Simulation summary

When the orthorhombic Al2GaRu3(010) surface [Cmmm] (19.0 Å film) is calculated with r2SCAN meta-GGA, the surface energy is 2.52 J/m2.
When the tetragonal PtSnO4(110) surface [I41md] (11.6 Å film) is calculated with r²SCAN+rVV10, the surface energy is 2.02 J/m2.
When the tetragonal HgCd4Se5(100) surface [I-4m2] (8.6 Å film) is calculated with DFT-LDA (remark: doubtful: it includes the strain energy of another functional's geometry), the surface energy is 0.38 J/m2.
When the rhombohedral Al6AuLa2Ge4(10-11) surface [R-3m] (3.7 Å film) is calculated with r²SCAN+SOC (remark: doubtful: it includes the strain energy of another functional's geometry), the surface energy is 1.05 J/m2.
When the rhombohedral Ni3PtSc4(11-20) surface [R-3m] (8.9 Å film) is calculated with r2SCAN meta-GGA, the surface energy is 1.37 J/m2.
We ran r2SCAN meta-GGA on the tetragonal Al2CaTe4(100) surface [I422] (16.0 Å film) and found that its surface energy is 0.15 J/m2.
We ran optPBE-vdW on the rhombohedral Zn2Cd3S2Se3(11-20) surface [R3m] (4.1 Å film) (remark: doubtful: it includes the strain energy of another functional's geometry) and found that its surface energy is 0.34 J/m2.
When the (110) surface of Ru4IrNiAl4 [P4mm] (4.1 Å film) is calculated with HSE06 hybrid DFT (remark: doubtful: it includes the strain energy of another functional's geometry), the surface energy is 2.43 J/m2.
We ran r²SCAN+SOC on the monoclinic ZrCs2Cl4Br2(110) surface [C2/m] (12.7 Å film) (remark: doubtful: it includes the strain energy of another functional's geometry) and found that its surface energy is 0.12 J/m2.
When the monoclinic VNb2Se4(010) surface [C2/m] (6.9 Å film) is calculated with MACE-MPA-0 (machine-learned potential) (remark: not the ground state), the surface energy is 0.77 J/m2.
We ran HSE06 hybrid DFT on the cubic NiIrTiSc(110) surface [F-43m] (8.8 Å film) (remark: doubtful: it includes the strain energy of another functional's geometry) and found that its surface energy is 1.52 J/m2.
When the orthorhombic PdCsCl3(110) surface [Ibam] (8.3 Å film) is calculated with HSE06 hybrid DFT, the surface energy is 0.13 J/m2.
When the (110) surface of In2GeS [I-42d] (8.5 Å film) is calculated with DFT (PBEsol), the surface energy is 0.48 J/m2.
When the tetragonal AlHf2(100) surface [I4/mcm] (13.5 Å film) is calculated with r²SCAN+rVV10+SOC (remark: doubtful: it includes the strain energy of another functional's geometry), the surface energy is 2.39 J/m2.
We ran r2SCAN meta-GGA on the orthorhombic lanthanum tantalate(110) surface (3.8 Å film) and found that its surface energy is 0.83 J/m2.
When the (100) surface of In3AsSSe2 [Pmn21] (8.2 Å film) is calculated with HISS (remark: doubtful: it includes the strain energy of another functional's geometry), the surface energy is 0.37 J/m2.
When the orthorhombic Cr3C(001) surface [Pnma] (4.5 Å film) is calculated with DFT (PBEsol), the surface energy is 3.26 J/m2.
When the (001) surface of PtPd2Cu [Cmcm] (3.8 Å film) is calculated with PET-OMAD-S (machine-learned potential), the surface energy is 1.84 J/m2.
When the tetragonal Pt2FeW(110) surface [P4/mmm] (7.7 Å film) is calculated with DFT (PBEsol), the surface energy is 2.84 J/m2.
When the monoclinic AlIn2As2Sb(010) surface [Cm] (4.3 Å film) is calculated with DFT-LDA (remark: doubtful: it includes the strain energy of another functional's geometry), the surface energy is 0.55 J/m2.
We ran DFT (PBEsol) on the (010) surface of Sr2LuNbO6 [P21/c] (5.8 Å film) and found that its surface energy is 1.08 J/m2.
When the orthorhombic Ag2PO4(001) surface [Fddd] (14.8 Å film) is calculated with HSE06 hybrid DFT (remark: doubtful: it includes the strain energy of another functional's geometry), the surface energy is 0.64 J/m2.
We ran DFT (PBEsol) on the cubic Zn2AuTi(110) surface [Fm-3m] (8.7 Å film) and found that its surface energy is 1.34 J/m2.
When the tetragonal AlAgLa4(110) surface [P4/mmm] (8.2 Å film) is calculated with HSE06 hybrid DFT (remark: doubtful: it includes the strain energy of another functional's geometry), the surface energy is 0.72 J/m2.
When the (100) surface of BaMgIn3 [I-4m2] (9.5 Å film) is calculated with r2SCAN meta-GGA, the surface energy is 0.71 J/m2.
We ran MEAM (force field) on the tetragonal PtV8(101) surface [I4/mmm] (11.4 Å film) and found that its surface energy is 2.69 J/m2.
When the tetragonal MoNbN(100) surface [P4/nmm] (7.7 Å film) is calculated with HSE06 hybrid DFT (remark: doubtful: it includes the strain energy of another functional's geometry), the surface energy is 3.39 J/m2.
We ran HSE06 hybrid DFT on the β-TaNO(110) surface (3.5 Å film) and found that its surface energy is 1.39 J/m2.
When the tetragonal Sr3BaS4(110) surface [P4/mmm] (6.1 Å film) is calculated with HSE06 hybrid DFT, the surface energy is 0.36 J/m2.
We ran r2SCAN meta-GGA on the orthorhombic PdNb3(010) surface [Cmmm] (6.6 Å film) and found that its surface energy is 2.29 J/m2.
We ran DFT (PBEsol) on the tetragonal AlPd2(110) surface [I4/mmm] (14.5 Å film) and found that its surface energy is 1.62 J/m2.
We ran MACE-MPA-0 (machine-learned potential) on the (100) surface of YbNi2B2C [I4/mmm] (5.2 Å film) and found that its surface energy is 1.81 J/m2.